Relaxed structures from a DFT study of these cases:
- a Se vacancy with added H near the interface of amorphous Al2O3 on monolayer WSe2
- a Se vacancy near the interface of amorphous Al2O3 on monolayer WSe2

They can include metastable forms and reference structures, such as a clean host or a free molecule. Learned potentials proposed many of the starting structures, and made any amorphous part.

A periodic cell (Al64H9O100Se32W16, charge -1), relaxed in HSE06+D3(BJ):
221
Lattice="13.1978 0 0 0 11.4296 0 0 0 19.3007" pbc="T T T"
Se 0.275 0.594 1.542
Se 3.558 0.613 1.518
Se 6.859 0.622 1.511
Se 10.166 0.622 1.512
Se 1.912 3.473 1.529
Se 5.213 3.466 1.522
Se 8.512 3.476 1.537
Se 0.249 6.326 1.528
Se 3.557 6.315 1.505
Se 6.864 6.314 1.511
Se 1.907 9.181 1.517
Se 5.207 9.185 1.501
Se 8.513 9.181 1.498
Se 11.804 9.181 1.513
Se 11.804 3.506 1.588
Se 10.148 6.345 1.559
W 0.276 2.517 3.187
W 3.562 2.517 3.177
W 6.864 2.518 3.178
W 10.156 2.515 3.189
W 1.91 5.378 3.175
W 5.208 5.375 3.168
W 8.504 5.377 3.19
W 11.809 5.406 3.204
W 0.255 8.229 3.172
W 3.565 8.218 3.155
W 6.859 8.23 3.15
W 10.153 8.249 3.181
W 1.923 11.083 3.179
W 5.212 11.088 3.163
W 8.506 11.083 3.152
W 11.812 11.081 3.168
Se 0.267 0.604 4.821
Se 3.573 0.612 4.83
Se 6.865 0.605 4.819
Se 10.153 0.589 4.805
Se 1.919 3.478 4.837
Se 5.214 3.473 4.829
Se 8.509 3.466 4.844
Se 11.821 3.482 4.829
Se 0.27 6.335 4.843
Se 3.563 6.324 4.822
Se 6.849 6.337 4.825
Se 10.146 6.354 4.844
Se 1.92 9.165 4.81
Se 5.208 9.176 4.804
Se 8.493 9.187 4.81
Se 11.806 9.191 4.83
H 10.258 2.5 6.474
H 1.766 11.345 7.128
H 1.434 8.312 7.183
H 9.579 6.376 7.543
H 7.49 8.896 7.546
O 9.498 10.018 7.716
O 12.373 0.871 7.844
Al 10.81 1.821 7.772
O 6.87 9.599 7.776
O 1.531 10.728 7.826
O 1.566 2.416 8.002
O 9.526 5.539 8.002
O 1.366 7.751 7.966
O 4.278 7.578 8.09
O 6.907 6.098 8.174
O 12.22 9.118 8.205
O 7.127 3.426 8.305
O 12.137 6.068 8.348
O 4.427 2 8.425
Al 8.242 10.977 8.432
O 6.901 0.731 8.494
O 9.376 1.118 8.468
O 11.733 3.268 8.478
Al 5.349 9.011 8.504
Al 13.189 2.288 8.617
O 4.415 4.799 8.571
O 4.348 10.452 8.617
Al 12.997 10.729 8.639
Al 12.876 7.539 8.692
Al 5.452 3.404 8.752
Al 8.014 4.953 8.832
Al 10.98 4.877 8.896
Al 5.422 6.382 8.912
Al 10.641 9.662 8.933
Al 5.255 0.518 9.018
Al 2.773 7.454 8.998
Al 2.782 2.124 9.139
Al 8.19 2.231 9.093
Al 2.529 10.421 9.357
O 9.357 3.706 9.496
O 2.311 5.993 9.828
O 5.97 8.056 9.814
O 11.602 10.939 9.827
O 10.097 8.389 9.988
O 0.855 10.122 9.989
O 2.803 0.592 10.064
Al 3.6 4.778 10.205
O 3.017 8.785 10.171
O 8.465 10.543 10.188
O 0.091 1.818 10.33
O 2.587 3.304 10.479
O 0.049 7.498 10.478
O 5.439 3.401 10.555
O 7.691 5.055 10.679
O 10.735 5.535 10.669
O 4.972 5.952 10.668
O 5.224 0.679 10.761
O 7.873 1.841 10.762
Al 1.02 6.074 11.119
Al 8.742 9.025 11.144
Al 12.057 0.703 11.152
Al 9.315 4.427 11.213
O 0.142 4.507 11.281
Al 10.906 7.356 11.314
Al 0.068 9.359 11.396
Al 8.683 0.356 11.486
Al 5.875 7.728 11.501
Al 6.256 1.872 11.589
Al 1.015 2.858 11.575
Al 6.108 4.781 11.589
Al 3.643 0.681 11.686
O 10.373 0.948 11.735
O 9.242 7.49 11.968
Al 3.12 8.771 11.959
O 7.059 8.944 12.013
O 11.646 8.907 11.993
O 10.528 3.5 12.165
Al 11.802 4.749 12.196
O 12.886 10.953 12.24
O 2.113 6.213 12.437
O 3.723 10.433 12.409
O 1.443 8.906 12.515
O 7.178 0.448 12.601
O 2.012 1.095 12.575
O 6.541 6.41 12.624
O 4.486 7.862 12.607
O 9.182 10.118 12.568
O 12.679 1.93 12.73
O 6.707 3.339 12.68
O 11.79 6.487 12.684
O 4.441 1.945 12.821
O 4.627 4.82 13.045
O 1.912 3.518 13.094
O 8.841 5.15 13.132
Al 8.218 6.794 13.125
Al 10.736 1.967 13.249
Al 10.88 9.996 13.218
Al 0.463 0.577 13.486
Al 7.521 9.707 13.588
Al 2.733 5.171 13.7
O 8.848 2.245 13.809
O 12.311 4.318 13.85
Al 5.103 6.525 13.782
Al 2.875 2.028 13.915
Al 5.324 3.272 13.937
Al 8.061 3.81 13.891
O 10.957 0.095 14.115
Al 4.07 10.44 14.135
Al 7.634 1.04 14.174
Al 11.902 7.134 14.3
O 8.023 8.065 14.347
Al 1.298 9.037 14.252
Al 0.588 3.6 14.383
O 11.028 8.708 14.501
O 5.695 10.013 14.614
O 0.632 10.611 14.714
O 3.669 6.267 14.813
O 2.994 9.166 14.827
O 8.048 10.905 14.823
O 3.464 0.518 14.874
O 1.093 1.929 14.885
O 6.675 4.344 14.876
O 0.318 7.729 14.928
O 6.263 1.848 14.95
O 11.096 2.361 15.022
O 3.797 3.254 14.973
O 1.515 4.974 15.026
Al 11.327 4.11 15.345
O 5.962 6.999 15.427
O 11.212 5.998 15.48
Al 10.769 0.696 15.777
O 9.529 4.229 15.93
Al 7.684 7.683 16.081
O 12.94 3.665 16.248
Al 10.681 8.986 16.229
Al 4.522 6.486 16.318
O 9.075 1.242 16.422
Al 5.897 10.203 16.38
Al 0.342 10.631 16.536
Al 3.351 0.578 16.64
O 12.386 0.572 16.566
Al 0.418 1.903 16.646
Al 6.752 4.746 16.565
O 9.519 7.751 16.603
Al 3.162 9.019 16.635
O 10.048 10.528 16.622
Al 8.357 10.955 16.567
Al 6.212 1.813 16.715
Al 3.764 3.546 16.724
Al 1.025 4.883 16.701
Al 9.777 5.979 16.674
Al 0.325 7.877 16.75
O 7.292 9.259 16.823
O 7.887 6.028 16.877
O 12.296 9.132 16.93
Al 9.093 2.868 17.008
O 4.981 4.862 16.989
O 1.484 9.23 16.996
O 4.201 10.441 16.95
O 6.717 0.197 17.098
O 1.651 0.56 17.082
O 4.461 1.93 17.175
O 7.28 3.153 17.269
O 3.874 7.662 17.331
O 2.185 3.742 17.362
O 0.509 6.34 17.444
O 10.673 5.499 18.11
H 11.578 5.825 18.141
O 10.363 2.903 18.203
O 12.983 2.247 18.391
H 12 2.45 18.374
H 10.562 3.857 18.359
H 0.235 2.899 18.94

A periodic cell (Al64H8O100Se32W16), relaxed in r2SCAN+rVV10:
220
Lattice="13.1978 0 0 0 11.4296 0 0 0 19.3007" pbc="T T T"
Se 3.632 0.331 1.546
Se 6.947 0.34 1.548
Se 3.637 6.017 1.524
Se 6.95 6.026 1.54
Se 1.978 8.9 1.533
Se 5.287 8.903 1.514
Se 8.597 8.905 1.544
Se 0.351 0.316 1.596
Se 10.243 0.339 1.588
Se 1.977 3.176 1.56
Se 5.289 3.175 1.557
Se 8.584 3.198 1.595
Se 11.871 3.218 1.628
Se 0.323 6.04 1.574
Se 10.237 6.063 1.6
Se 11.88 8.913 1.564
W 3.633 2.231 3.226
W 6.935 2.232 3.238
W 1.998 5.082 3.216
W 5.289 5.088 3.21
W 8.583 5.1 3.249
W 3.639 7.931 3.175
W 6.929 7.943 3.187
W 0.339 7.956 3.219
W 10.236 7.963 3.241
W 2.005 10.795 3.225
W 5.288 10.806 3.2
W 8.578 10.804 3.224
W 11.892 10.804 3.249
W 0.347 2.236 3.255
W 10.225 2.239 3.264
W 11.878 5.11 3.271
Se 5.27 8.89 4.843
Se 0.359 0.321 4.898
Se 3.651 0.322 4.888
Se 6.924 0.319 4.891
Se 10.221 0.317 4.909
Se 1.999 3.19 4.91
Se 5.279 3.191 4.894
Se 8.568 3.19 4.923
Se 11.888 3.19 4.932
Se 3.645 6.042 4.866
Se 0.36 6.05 4.886
Se 6.919 6.061 4.884
Se 10.224 6.069 4.925
Se 2.018 8.874 4.863
Se 8.551 8.89 4.867
Se 11.895 8.903 4.907
H 1.039 6.912 7.029
H 1.35 10.516 7.118
H 9.178 5.605 7.435
H 7.078 7.843 7.735
O 11.977 11.37 7.672
O 6.598 8.69 7.783
O 9.338 9.63 7.759
O 1.114 9.891 7.814
O 1.031 1.585 7.906
O 9.084 4.789 7.933
O 0.957 6.973 7.995
O 6.491 5.473 8.126
O 3.848 6.848 8.112
Al 10.258 11.195 8.051
O 8.724 0.49 8.219
O 11.274 2.576 8.337
O 6.691 2.739 8.311
O 11.666 5.347 8.334
O 11.761 8.317 8.339
O 6.24 11.224 8.298
O 3.908 1.277 8.395
Al 12.599 1.523 8.444
Al 7.658 10.229 8.358
O 4.013 4.077 8.527
Al 4.95 8.277 8.487
O 3.851 9.643 8.603
Al 12.633 9.911 8.58
Al 4.997 2.639 8.695
Al 12.494 6.738 8.723
Al 10.543 4.088 8.825
Al 7.566 4.311 8.804
Al 4.988 5.646 8.886
Al 2.358 6.669 9.043
Al 10.194 8.794 9.047
Al 4.68 11.186 8.98
Al 2.235 1.356 9.073
Al 7.877 1.685 9.104
Al 2.075 9.621 9.362
O 8.935 3.052 9.529
O 10.98 10.378 9.64
O 5.564 7.358 9.824
O 1.931 5.187 9.866
O 9.379 7.55 9.875
O 0.348 9.422 10.021
O 2.323 11.251 10.014
O 7.973 9.821 10.1
O 12.775 1.073 10.218
Al 3.224 3.949 10.193
O 2.509 8.011 10.212
O 2.092 2.525 10.428
O 4.9 2.721 10.525
O 12.933 6.763 10.473
O 7.347 1.082 10.642
O 10.259 4.844 10.649
O 4.538 5.259 10.646
O 7.213 4.364 10.656
O 4.717 11.391 10.725
Al 11.569 0.057 11.137
Al 0.623 5.312 11.12
Al 8.13 8.296 11.113
Al 8.845 3.773 11.236
O 12.873 3.788 11.256
Al 10.302 6.591 11.279
Al 12.796 8.544 11.377
Al 8.166 11.047 11.443
Al 5.755 1.147 11.548
Al 0.521 2.126 11.497
Al 5.361 6.99 11.499
O 9.851 0.258 11.65
Al 5.641 4.083 11.585
O 11.069 8.192 11.702
Al 3.136 11.366 11.66
O 8.687 6.79 11.974
Al 2.605 7.998 12.003
O 6.504 8.261 12.028
O 10.053 2.805 12.152
Al 11.339 4.055 12.168
O 12.249 10.167 12.237
O 3.221 9.688 12.404
O 1.485 0.336 12.543
O 1.626 5.55 12.492
O 0.923 8.202 12.55
O 8.682 9.422 12.484
O 12.169 1.179 12.639
O 6.217 2.625 12.646
O 6.056 5.686 12.645
O 3.994 7.122 12.637
O 6.671 11.197 12.557
O 11.281 5.808 12.653
O 3.925 1.218 12.796
O 4.125 4.102 13.023
O 1.409 2.792 13.06
O 8.362 4.438 13.126
Al 10.441 9.334 13.067
Al 10.206 1.254 13.216
Al 7.718 6.076 13.165
Al 13.128 11.266 13.472
Al 6.982 8.986 13.608
Al 2.25 4.447 13.712
O 8.348 1.534 13.776
O 11.836 3.624 13.825
Al 4.617 5.802 13.81
Al 2.355 1.294 13.89
Al 4.814 2.548 13.914
Al 7.57 3.103 13.901
O 10.426 10.842 14.047
Al 7.126 0.334 14.144
Al 3.567 9.715 14.135
Al 11.428 6.402 14.286
Al 0.798 8.306 14.289
Al 0.101 2.89 14.368
O 7.512 7.366 14.357
O 10.592 8.023 14.373
O 5.197 9.293 14.628
O 0.111 9.885 14.708
O 3.183 5.532 14.836
O 2.498 8.439 14.848
O 7.548 10.204 14.794
O 5.759 1.146 14.93
O 0.56 1.202 14.854
O 6.169 3.651 14.862
O 13.032 6.979 14.947
O 2.95 11.225 14.867
O 10.604 1.657 14.974
O 3.28 2.539 14.951
O 1.028 4.246 15.037
Al 10.83 3.398 15.318
O 10.721 5.284 15.476
O 5.464 6.295 15.46
Al 10.262 11.419 15.731
O 9.023 3.515 15.911
Al 7.184 6.976 16.097
Al 10.186 8.284 16.118
O 12.418 2.953 16.243
Al 4.015 5.774 16.349
O 8.58 0.542 16.407
Al 5.387 9.486 16.409
O 9.034 7.044 16.531
O 9.552 9.816 16.54
Al 13.015 9.915 16.538
Al 7.86 10.25 16.547
O 11.867 11.293 16.541
Al 6.242 4.042 16.567
Al 2.836 11.293 16.641
Al 5.704 1.106 16.705
Al 13.102 1.198 16.655
Al 3.241 2.824 16.712
Al 0.507 4.157 16.711
Al 9.276 5.272 16.67
Al 2.65 8.304 16.666
Al 13.006 7.147 16.772
O 6.805 8.557 16.831
O 7.391 5.318 16.888
O 11.774 8.411 16.885
Al 8.588 2.163 17.013
O 4.466 4.137 16.996
O 0.964 8.512 17.01
O 3.689 9.73 16.97
O 6.218 10.922 17.087
O 1.132 11.272 17.078
O 3.953 1.216 17.16
O 6.776 2.446 17.261
O 1.645 2.967 17.349
O 3.361 6.946 17.369
O 13.191 5.608 17.474
O 10.114 4.809 18.15
O 9.864 2.204 18.208
H 11.022 5.133 18.21
H 11.408 1.709 18.337
O 12.409 1.516 18.393
H 10.052 3.165 18.379
H 12.799 2.237 18.907
